Calculated properties

r2SCAN+rVV10 run on α-cristobalite SiO2(101) surface with 4.9 single silanols/nm², etch step (*CH2)SiF3 + HF(g) + NH3(g) → *CH3 + NH3(g) + SiF4(g) (HF breaking the last Si-C back bond, with NH3 as the proton's relay), in-plane cell area of 1.63 nm² (remark: this method missed its lab check on barriers; a barrierless path may exist; a higher saddle may lie on the way; a proton is already shared or passed in the adsorbed state; the saddle covers only a later part of the step) finished: forward barrier from the adsorbed state = 1.47 eV
RPBE//r2SCAN+rVV10 run on (110) surface of silicon with every outermost atom terminated by a single hydrogen atom, etch step (*Si)Si(OH)3 + H2O(g) → *SiH + Si(OH)4(g) (H2O breaking the last Si-Si back bond; once the site has reacted with 2 H2O), in-plane cell area of 1.25 nm² (remark: r2SCAN+rVV10 missed its lab check on barriers) finished: forward barrier from the adsorbed state = 1.25 eV, ETS (relative to separated reactants) = 1.07 eV
HSE06-D3(BJ)//r2SCAN+rVV10 run on otherwise unpassivated Ge(001)-(2×1), reaction GaCH3* → Ga* + CH3* (decomposition of an adsorbed fragment; the group's CH3 moves to a surface Ge atom that is two bonds from its site) bridging the two atoms of one dimer (Ge and Ge), surface supercell of 2.56 nm² (remark: r2SCAN+rVV10 missed its lab check on barriers; the surface rearranged as it relaxed) finished: activation barrier from the start of the path = 1.04 eV, reverse barrier height Eb,rev = 1.64 eV